{"compound": "LaCuOTe", "space_group": "P4/nmm, tetragonal", "method": "HSE06 with spin-orbit coupling where it matters, over all directions", "electron effective mass m* [m_0]": 0.40}
{"compound": "Tl2BeGeTe4", "space_group": "I-42m, tetragonal", "method": "HSE06 with spin-orbit coupling where it matters, over all directions", "electron effective mass m* [m_0]": 0.72}
{"compound": "ZnAuGaS3", "space_group": "P1, triclinic", "method": "HSE06 with spin-orbit coupling where it matters, over all directions", "electron effective mass m* [m_0]": 0.28}
{"compound": "ordered Ga0.5Al0.5Te", "space_group": "P-6m2, hexagonal", "method": "HSE06 with spin-orbit coupling where it matters, over all directions", "electron effective mass m* [m_0]": 0.45}
{"compound": "BaSrZrSnO6", "space_group": "F-43m, cubic", "system": "carriers: electrons", "method": "HSE06 with spin-orbit coupling where it matters, over all directions", "electron effective mass m* [m_0]": 0.40}
{"compound": "ZnInON", "space_group": "Pca21, orthorhombic", "system": "carriers: electrons", "method": "HSE06 with spin-orbit coupling where it matters, over all directions", "electron effective mass m* [m_0]": 0.15}
{"compound": "Ba2PrInSe5", "space_group": "Cmc21, orthorhombic", "method": "r²SCAN+rVV10, without spin-orbit coupling", "electron effective mass m* [m_0]": 0.26}
{"compound": "TlTbCl4", "space_group": "C2/c, monoclinic", "method": "HSE06 with spin-orbit coupling where it matters, over all directions", "remark": "without spin-orbit coupling", "electron effective mass m* [m_0]": 2.21}
{"compound": "MgHfN2", "space_group": "I41/amd, tetragonal", "method": "r²SCAN, without spin-orbit coupling, over all directions", "electron effective mass m* [m_0]": 0.28}
{"compound": "chalcopyrite AgInTe2", "method": "HSE06 with spin-orbit coupling where it matters, over all directions", "electron effective mass m* [m_0]": 0.08}
{"compound": "Sc3In5O12", "space_group": "Ia-3d, cubic", "method": "r²SCAN, without spin-orbit coupling, over all directions", "electron effective mass m* [m_0]": 0.33}
{"compound": "Ga4GeSb2Se", "space_group": "I-42m, tetragonal", "method": "r²SCAN, without spin-orbit coupling, over all directions", "electron effective mass m* [m_0]": 0.05}
{"compound": "InAlSeS2", "space_group": "Cmc21, orthorhombic", "method": "DFT (r2SCAN)", "electron effective mass m* [m_0]": 0.45}